{"compound": "Ta₂Nb₉", "space_group": "C2/m, monoclinic", "method": "PET-OMAD-S (machine-learned potential)", "remark": "without LO-TO splitting", "highest phonon wavenumber at q = 0 (without LO–TO splitting) [cm-1]": 199}
{"compound": "Na2TlPO4", "space_group": "I-42m", "method": "DFT (PBEsol)", "remark": "without LO-TO splitting", "highest phonon wavenumber at q = 0 (without LO–TO splitting) [cm-1]": 949}
{"compound": "ScAgAlSn", "space_group": "Pmmm", "method": "SevenNet-l3i5 (machine-learned potential)", "remark": "without LO-TO splitting", "highest phonon wavenumber at q = 0 (without LO–TO splitting) [cm-1]": 202}
{"compound": "C5H5BrClN", "space_group": "Pca21", "system": "at 1 GPa", "method": "rVV10", "remark": "without LO-TO splitting", "highest phonon wavenumber at q = 0 (without LO–TO splitting) [cm-1]": 3158}
{"compound": "Rh2CoAl4", "space_group": "P4/mmm", "method": "MACE-MPA-0 (machine-learned potential)", "remark": "without LO-TO splitting", "highest phonon wavenumber at q = 0 (without LO–TO splitting) [cm-1]": 353}
{"compound": "Ba₂Ir₃O₈", "space_group": "C2/m, monoclinic", "method": "MACE-MPA-0 (machine-learned potential)", "remark": "without LO-TO splitting", "highest phonon wavenumber at q = 0 (without LO–TO splitting) [cm-1]": 542}
{"compound": "Ca2MgPd4Ga3", "space_group": "P-4m2", "method": "PET-OMat-S (machine-learned potential)", "remark": "without LO-TO splitting", "highest phonon wavenumber at q = 0 (without LO–TO splitting) [cm-1]": 253}
{"compound": "AuTaBr₆", "space_group": "R3̄, rhombohedral", "method": "SevenNet-0 (machine-learned potential)", "remark": "without LO-TO splitting", "highest phonon wavenumber at q = 0 (without LO–TO splitting) [cm-1]": 208}
{"compound": "NaAlS₂", "space_group": "R3̄m, rhombohedral", "method": "PET-OMat-S (machine-learned potential)", "remark": "without LO-TO splitting", "highest phonon wavenumber at q = 0 (without LO–TO splitting) [cm-1]": 439}
{"compound": "Fe₅CoNi₆", "space_group": "Immm, orthorhombic", "method": "PET-OMat-S (machine-learned potential)", "remark": "without LO-TO splitting", "highest phonon wavenumber at q = 0 (without LO–TO splitting) [cm-1]": 282}
{"compound": "LiC₂N₃", "space_group": "Cmcm, orthorhombic", "method": "rVV10", "remark": "without LO-TO splitting", "highest phonon wavenumber at q = 0 (without LO–TO splitting) [cm-1]": 2281}
{"compound": "RuCu11", "space_group": "C2/m", "method": "PET-OMat-S (machine-learned potential)", "remark": "without LO-TO splitting", "highest phonon wavenumber at q = 0 (without LO–TO splitting) [cm-1]": 253}
{"compound": "ZrV₂S", "space_group": "Cmcm, orthorhombic", "method": "DFT (PBEsol)", "remark": "without LO-TO splitting", "highest phonon wavenumber at q = 0 (without LO–TO splitting) [cm-1]": 437}
{"compound": "SrTiH₄", "space_group": "R3̄m, rhombohedral", "method": "HSE06 hybrid DFT", "remark": "without LO-TO splitting", "highest phonon wavenumber at q = 0 (without LO–TO splitting) [cm-1]": 1532}
{"compound": "TiMoN₂", "space_group": "R3̄m, rhombohedral", "method": "MACE-MPA-0 (machine-learned potential)", "remark": "without LO-TO splitting", "highest phonon wavenumber at q = 0 (without LO–TO splitting) [cm-1]": 454}
{"compound": "Ti₂Rh₂CoCuAl₂", "space_group": "P4̄m2, tetragonal", "method": "PET-OMat-S (machine-learned potential)", "remark": "without LO-TO splitting", "highest phonon wavenumber at q = 0 (without LO–TO splitting) [cm-1]": 347}